According to rev-vdW-DF2, atomic H adsorbed on Al-terminated γ-TiAl(110) precovered with 21.2 F per nm² (1.37 nm² cell) (remark: the surface itself rearranges; the layer rearranges into a lower form than its reference; an adsorbed state may be short-lived; may include a further rebuilding of the surface; the layer is metastable) has a shortest bond from adsorbate H to surface Al of 1.55 Å.
At the DFT (LDA) level, the polar Pca2₁ phase of HfO₂ with 6.25 cat.% La and compensating vacancies on 1.56% of O sites (clamped to the polar phase's (001) plane at +3% biaxial strain, in its own lowest orientation, one quasi-random Hf30La2O63 cell) (remark: not checked against measurements) shows an energy relative to the polar Pca21 film of -25.5 meV per formula unit.
According to r2SCAN+rVV10//rev-vdW-DF2, the reaction MoCl5* + SiH3* → MoCl4* + SiH3Cl* on Si-terminated Mo5Si3(110) (remark: the same calculation in rev-vdW-DF2 missed its lab check; a much lower path may exist; only an estimate, as no saddle converged; further bonds break past the saddle) has an activation barrier from the separately adsorbed reactants of 2.62 eV.
According to CCSD(T)//ωB97X-D3(BJ), the gas-phase dissociative ionization e⁻ + Pd(CO)3 → Pd(CO)2 + CO⁺ + 2 e⁻ (remark: not checked against measurements) has a thermochemical threshold energy at 0 K of 14.66 eV.